reaction Mo(acac)3(g) + 0.4688 AlH3(N(CH3)3)(g) → Mo(s) + 0.4688 AlH3(g) + 51/16 CH2CCHCCH(g) + 0.4688 HCN(g) + 6 H2O(g), acac: acetylacetonate / ωB97M(2) with measured sublimation enthalpies (remark: the same calculation in ωB97M-V missed its lab check) / 298 K reaction enthalpy 13.83 eV
overall reaction RuCl4(g) + 4 Al(CH3)3(g) → Ru(s) + 4 Al(CH3)2Cl(g) + 4 CH3(g) / ωB97M-V with measured sublimation enthalpies (remark: this method missed its lab check) / 298 K reaction enthalpy -0.88 eV